Simulation summary

rhombohedral AlB₅N₆ (R3), O-on-N substitution (site 1 of 4), on 1 of 24 sublattice sites / SevenNet-0 (machine-learned potential) / substitutional energy: -1.80 eV